Computed values

We ran vdW-DF on a neutral Ag vacancy (site 2 of 5) in Ag12InSn3 [P4/mmm] (32-atom cell, from the pure elements) (remark: doubtful: it includes the strain energy of another functional's geometry) and found that its formation energy E$_f$ is 0.1 eV.

We ran GAM on a neutral missing Pt atom (5-fold site) in LuPt$_2$Si$_2$ [P4/nmm, no. 129] (supercell size: 30 atoms, reference: pure elements) (remark: doubtful: it includes the strain energy of another functional's geometry) and found that its formation energy E$_f$ is 2.0 eV.

When ScBiS$_3$ [P2$_1$/m, no. 11] is calculated with r²SCAN, the harmonic mean of the directional hole effective masses is 0.675 m_e.

We ran r2SCAN+rVV10 on Au substituting for Cu in NiCu2Al3 [P4/mmm] (1 in 8) and found that its substitution energy is 0.1 eV.

When the (11-20) surface of NiCu3 [P-6m2] (5.0 Å film) is calculated with LDA (remark: doubtful: it includes the strain energy of another functional's geometry), the surface energy γ is 2.8 J/m².

We ran r2SCAN+SOC on RhZn$_2$Ga(11$\bar{2}$0) surface [P6$_3$/mmc, no. 194] (10.4 Å slab) and found that its density of states within about 0.2 eV of the Fermi energy is 0.400 states/eV per atom.

When ordered AlP$_{0.5}$As$_{0.5}$ [P2$_1$/m, no. 11] is calculated with HSEsol, the electron effective mass is 0.23 m_e.

When a neutral missing Ir atom in ordered W$_{0.5}$Mo$_{0.5}$Ru$_2$Ir [Amm2, no. 38] (32 atoms/cell) is calculated with r2SCAN+rVV10+SOC, the density of states within about 0.4 eV of the Fermi energy is 0.743 states/eV per atom.